Simulation summary

| crystal | system | theory | remark | F trapping energy relative to the F interstitial 6.8 Å into 4H-SiC (positive = bound), EF = EV of 4H-SiC [eV] | binding energy (positive if bound) relative to interstitial F 6.8 Å into the 4H-SiC, Fermi level at mid-gap of 4H-SiC [eV] | F trapping energy relative to the F interstitial 6.8 Å into 4H-SiC (positive = bound), EF = EC of 4H-SiC [eV] |
|---|---|---|---|---|---|---|
| Si dangling bond (backed by two C and one N) with an added F near the nitrided SiO2/4H-SiC(11-20) interface | 0.7 Å into the 4H-SiC from interface 2 | HSE06 | one site in one model; the site was built around H, so may be tight; a lower structure may be missing; not checked against measurements | 5.18 | 6.92 | 4.99 |